Computed values

HSE06 gives Li on Zn's site next to Zn on Ga's site in InGaZnO4 (P2/m) (with its cations ordered, in its lowest form at each charge) (remark: the supercell may bias an open shell's anisotropy; a charge isn't stable at this strain; not checked against measurements) a ΔE_form (+2% biaxial strain, (001) plane, q = +1, EF at VBM) of 46 meV.
HSE06 gives a pair made of an O-for-C substitution and an As-for-Si substitution in 4H-SiC (ground-state structure at each charge state q) (remark: the pair may not be bound; a charge isn't stable at this strain; not checked against measurements) a ΔE_form (+2% biaxial strain, (001) plane, q = +3, EF at VBM) of 224 meV, a strain-induced shift in formation energy for the lowest-energy defect orientation, uniaxial stress along [100], -1% strain, q = +3, EF = E_VBM of 206 meV and a strain-induced shift in formation energy for the lowest-energy defect orientation, uniaxial stress along [100], +1% strain, q = +3, EF = E_VBM of 102 meV.
HSE06 gives F at an interstitial site in monoclinic HfO2 (ground-state structure at each charge state q) (remark: it may have changed its form; not checked against measurements) a ΔE_form (+2% biaxial strain, (001) plane, q = -1, EF at VBM) of -87 meV.
HSE06 predicts that a pair made of H at an interstitial site and a P-for-Si substitution in low quartz (SiO2) (ground-state structure at each charge state q) (remark: it may have changed its form; not checked against measurements) has a ΔE_form (+2% biaxial strain, (001) plane, q = 0) of -17 meV.
HSE06 gives a pair made of O at an interstitial site and an O-for-N substitution in β-Si3N4 (ground-state structure at each charge state q) (remark: it may have changed its form; not checked against measurements) a ΔE_form (+2% biaxial strain, (001) plane, q = -1, EF at VBM) of -403 meV.